| Crystal | Space group | Case | Functional | Remark | Surface energy γ [J m⁻²] |
|---|---|---|---|---|---|
| La3SbO7 | Cmcm | (001) surface | r²SCAN | - | 1.2 |
| Zr5O2N5 | C2/m | (001) surface | r²SCAN | - | 1.5 |
| orthorhombic Mo3Be2B2 | Immm, #71 | (112) facet | r²SCAN | - | 3.0 |
| orthorhombic Sm3TaO7 | Cmcm, #63 | (121) facet | r²SCAN | - | 1.3 |
| tetragonal Zr4PtAl | I422, #97 | (321) facet | r²SCAN | - | 1.9 |
| Ag2HgSnTe2Se2 | C2 | (100) surface | r2SCAN+rVV10 | - | 0.3 |
| tetragonal Ti2SnO6 | P42/mnm, #136 | (110) facet | r²SCAN | - | 0.8 |
| hexagonal Ti2Ge | P-62m, #189 | (11-21) facet | r²SCAN | - | 2.0 |
| rhombohedral La4Ti3O12 | R-3, #148 | (10-17) facet | r²SCAN | - | 1.1 |
| orthorhombic CaThMn4Ge4 | Cmmm, #65 | (310) facet | r²SCAN | - | 1.2 |
| orthorhombic strontium indate (SrIn2O4) | Pnma, #62 | (100) facet | r2SCAN+rVV10 | - | 1.4 |
| orthorhombic ZnBeO2 | Pna21, #33 | (110) facet | r²SCAN | - | 1.3 |
| monoclinic Y6GaSe3S2 | C2/m, #12 | (131) facet | r2SCAN+rVV10 | - | 0.8 |
| PdZn4 | I4/m | (101) surface | r²SCAN | - | 1.3 |
| hexagonal zinc sulphide (ZnS) | P63mc, #186 | (11-23) facet | r2SCAN+rVV10 | perhaps lowered by a distortion | 0.9 |
| tetragonal KScSe4 | P4/nbm, #125 | (101) facet | r2SCAN+rVV10 | - | 0.6 |
| triclinic CuMgP2O7 | P-1, #2 | (101) facet | r2SCAN+U+rVV10 | - | 1.0 |
| orthorhombic Pd3Se | Cmcm, #63 | (001) facet | r2SCAN+rVV10 | - | 1.1 |
| scheelite-type calcium molybdate | - | (101) facet | r²SCAN | - | 0.7 |
| trigonal GdAl2Ge2 | P-3m1, #164 | (10-11) facet | r²SCAN | - | 0.8 |
| cubic KRh4As12 | Im-3, #204 | (310) facet | r2SCAN+rVV10 | - | 1.2 |
| orthorhombic Y5Co2Te2 | Cmcm, #63 | (023) facet | r²SCAN | - | 0.8 |
| monoclinic BaPd2Bi2 | P21/m, #11 | (103) facet | r²SCAN | - | 0.6 |
| orthorhombic SrGa2Te2Se2 | Cccm, #66 | (011) facet | r2SCAN+rVV10 | - | 0.3 |
| Nb6Co16Ge7 | Fm-3m | (110) surface | r²SCAN | - | 2.1 |
| tetragonal SnTe3 | P4/mmm, #123 | (111) facet | r2SCAN+rVV10 | - | 0.3 |
| LaIn3 | Pm-3m | (111) surface | r²SCAN | - | 0.7 |
| Ag4CdSi2S7 | Cc | (010) surface | r²SCAN | perhaps lowered by a distortion | 0.5 |
| monoclinic Li4Sn3Se8 | C2/m, #12 | (100) facet | r²SCAN | - | 0.3 |
| Nd2Fe4Co13 | R3m | (01-12) surface | r²SCAN | - | 2.0 |
| orthorhombic zinc monoantimonide | Pbca, #61 | (100) facet | r²SCAN | - | 0.4 |
| tetragonal TaRuPd2 | I4/mmm, #139 | (001) facet | r²SCAN | - | 2.1 |